r2SCAN+SOC run on ZrCo4Ag (F-43m) finished: orbital moments (spins along a, Zr) = -0.016 μB, orbital moments (spins along a, Co) = 0.085 μB
r2SCAN+SOC run on Fe₅CoIr₆ (#12) finished: orbital moments (spins along [1 0 −2], Co) = 0.073 μB, orbital moments (spins along b, Co) = 0.073 μB